Computed values

Formula  Space group  Theory  Remark  E_form [eV/atom]
hexagonal Ti3Co3SnSi2  P-62m, no. 189  SCAN  doubtful: it includes the strain energy of another functional's geometry  -0.59
Nb3AsP2  Cm  PET-MAD-S 1.6 (machine-learned potential)  -  -1.00
cubic Mn20Al3B6  Fm-3m, no. 225  DFT (PBE)  -  -0.25
orthorhombic Ta2WCN2  Amm2, no. 38  PET-MAD-S 1.6 (machine-learned potential)  -  -0.78